Within HSE, an O vacancy in a stack of amorphous SiO2 between TaN(001) electrodes with 4.0 more O per nm² (3.9 Å from the electrode's outer plane at interface 2, in the amorphous SiO2, at a site bonded to 2 Si, 8.0×10¹³ per cm²) (remark: one site in one model; not checked against measurements) is found to have a formation energy with EF at the electrode Fermi level, relative to O₂ molecules of 4.37 eV and an energy cost of taking O from this site to the nearer interface (negative = energy gain) of 1.06 eV.
Within r²SCAN, interstitial O in a stack of amorphous Al2O3 between TiN(001) electrodes with 5.2 more O per nm² (3.2 Å inside the electrode from interface 1, 8.6×10¹³ per cm²) (remark: one site in one model; not checked against measurements) is found to have a formation energy with EF at the electrode Fermi level, relative to O₂ molecules of 1.50 eV.
Within GGA-PBEsol, a C vacancy in a stack of monoclinic HfO2(001) between TaC(001) electrodes (4.4 Å inside the electrode from interface 1, at a site bonded to 6 Ta, 7.5×10¹³ per cm²) (remark: one site in one model; not checked against measurements) is found to have a formation energy at the electrode's Fermi level (against graphite) of 0.11 eV.
Within r²SCAN, V_O in an W(110)/a-SiO₂/W(110) stack with 1.8 extra O atoms per nm² (1.7 Å from the outermost atomic plane of the electrode at interface 2, coordinated by 1 Si and 2 W, 8.8×10¹³ cm⁻²) (remark: one site in one model; includes a wider rearrangement of the stack; not checked against measurements) is found to have a formation energy with EF at the electrode Fermi level, relative to O₂ molecules of 4.10 eV, a ΔE_scav for O from this site to an interstitial position in the bulk-like part of the electrode (< 0 favourable) of 4.51 eV and an energy cost of taking O from this site to the nearer interface (negative = energy gain) of -0.02 eV.
Within LAK, an O vacancy in a stack of amorphous Al2O3 between Mo(110) electrodes (7.3 Å from the electrode's outer plane at interface 2, in the amorphous Al2O3, at a site bonded to 3 Al, 8.9×10¹³ per cm²) (remark: one site in one model; not checked against measurements) is found to have a formation energy with EF at the electrode Fermi level, relative to O₂ molecules of 6.00 eV, a ΔE_scav for O from this site to an interstitial position in the bulk-like part of the electrode (< 0 favourable) of 5.33 eV and an energy cost of taking O from this site to the nearer interface (negative = energy gain) of 2.18 eV.
Within LAK, an O vacancy in a stack of monoclinic HfO2(010) between W(110) electrodes with 5.6 more O per nm² (9.0 Å from the electrode's outer plane at interface 1, in the monoclinic HfO2, at a site bonded to 3 Hf, 9.4×10¹³ per cm²) (remark: one site in one model; not checked against measurements) is found to have a formation energy with EF at the electrode Fermi level, relative to O₂ molecules of 6.77 eV, a ΔE_scav for O from this site to an interstitial position in the bulk-like part of the electrode (< 0 favourable) of 7.42 eV and an energy cost of taking O from this site to the nearer interface (negative = energy gain) of 2.85 eV.
V_O in an amorphous-ZrO₂ stack between TiN(001) electrodes (2.3 Å from the outermost atomic plane of the electrode at interface 2, coordinated by 1 Ti and 3 Zr, 8.6×10¹³ cm⁻²) was studied in LAK (remark: one site in one model; the defect moves or rebonds away from this site; includes a wider rearrangement of the stack; not checked against measurements), where its formation energy with EF at the electrode Fermi level, relative to O₂ molecules equals 5.50 eV, its ΔE_scav for O from this site to an interstitial position in the bulk-like part of the electrode (< 0 favourable) equals 7.46 eV, its energy cost of moving oxygen from this site into an existing nitrogen vacancy in the electrode (negative when favourable) equals 1.01 eV and its energy cost of taking O from this site to the nearer interface (negative = energy gain) equals 0.51 eV.
interstitial O in a stack of orthorhombic Hf0.5Zr0.5O2 between TiN(111) electrodes with 5.6 more O per nm² (within the electrode, d = 2.6 Å from interface 1, 6.3×10¹³ cm^-2) was studied in GGA-PBEsol (remark: one site in one model; not checked against measurements), where its formation energy with EF at the electrode Fermi level, relative to O₂ molecules equals 1.08 eV.
Within HSE, an O vacancy in a stack of monoclinic HfO2(010) between TiN(001) electrodes with 7.5 more O per nm² (4.4 Å from the electrode's outer plane at interface 2, in the monoclinic HfO2, at a site bonded to 3 Hf, 9.4×10¹³ per cm²) (remark: one site in one model; far spins add noise; not checked against measurements) is found to have a formation energy with EF at the electrode Fermi level, relative to O₂ molecules of 4.67 eV, an energy change for transferring the O from this site into the electrode in place of an inner N, which shifts towards or into the interface (negative when favourable) of 4.09 eV, an energy cost of moving oxygen from this site into an existing nitrogen vacancy in the electrode (negative when favourable) of -0.08 eV and an energy cost of taking O from this site to the nearer interface (negative = energy gain) of 2.40 eV.
F on O's site in a stack of amorphous Al2O3 between Ru(0001) electrodes (2.4 Å from the electrode's outer plane at interface 1, at a site bonded to 2 Al + 1 Ru, 10.5×10¹³ per cm²) was studied in GGA-PBEsol (remark: one site in one model; not checked against measurements), where its E_f at the electrode's EF (F₂ and O₂ molecule references) equals 0.12 eV.
a W vacancy in a stack of amorphous Al2O3 between W(110) electrodes with 6.2 more O per nm² (in the interfacial atomic layer of the electrode at interface 1, 2 O and 6 W nearest neighbours, areal density 8.8×10¹³ cm⁻²) was studied in LAK (remark: one site in one model; includes a wider rearrangement of the stack; not checked against measurements), where its formation energy at the electrode's Fermi level (against bcc W) equals 0.79 eV.
Within HSE, oxygen vacancy in TiN(001)/a-SiO₂/TiN(001) stack (+1.7 O/nm²) (1.9 Å from the outermost atomic plane of the electrode at interface 2, coordinated by 1 Si and 1 Ti, 8.6×10¹³ cm⁻²) (remark: one site in one model; not checked against measurements) is found to have a formation energy with EF at the electrode Fermi level, relative to O₂ molecules of 4.99 eV, an energy change for transferring the O from this site into the electrode in place of an inner N, which shifts towards or into the interface (negative when favourable) of 3.42 eV, an energy cost of moving oxygen from this site into an existing nitrogen vacancy in the electrode (negative when favourable) of 0.85 eV and an energy cost of taking O from this site to the nearer interface (negative = energy gain) of 0.75 eV.
Within HSE, the Al_Hf substitutional defect in the Pt(111)/m-HfO₂(010)/Pt(111) heterostructure (interface 2, m-HfO₂ side, 10.5 Å from the electrode's surface plane, site bonded to 7 O, 9.4×10¹³ /cm²) (remark: one site in one model; run without spin; a hybrid's energy for a metal is a doubtful reference; not checked against measurements) is found to have an E_form at the electrode's EF, chemical potentials from fcc Al and hcp Hf of 3.38 eV.
Within r²SCAN, La on Ta's site in a stack of amorphous Ta2O5 between TiN(001) electrodes with 5.2 more O per nm² (10.3 Å from the electrode's outer plane at interface 1, in the amorphous Ta2O5, at a site bonded to 7 O, 8.6×10¹³ per cm²) (remark: one site in one model; includes a wider rearrangement of the stack; a lone defect's would differ; not checked against measurements) is found to have a formation energy at the electrode's Fermi level (against double hcp La and bcc Ta) of -0.70 eV.
C-for-O substitution in the Ru(0001)/a-SiO₂/Ru(0001) stack (excess O: 1.1 nm⁻²) (in the a-SiO₂ dielectric, 9.2 Å from the terminating plane of the electrode at interface 1, first shell of 2 Si, density per area 10.5×10¹³ cm⁻²) was studied in r²SCAN (remark: one site in one model; includes a wider rearrangement of the stack; not checked against measurements), where its formation energy at the electrode Fermi level, referenced to graphite and molecular O₂ equals 7.70 eV.
Within GGA-PBEsol, Al in place of Hf in the a-HfO₂ stack between Ti₃AlC(001) electrodes (2.9 Å from the outermost atomic plane of the electrode at interface 1, coordinated by 1 Al and 5 O, 7.2×10¹³ cm⁻²) (remark: one site in one model; includes a wider rearrangement of the stack; not checked against measurements) is found to have an E_form at the electrode's EF, chemical potentials from fcc Al and hcp Hf of 1.30 eV.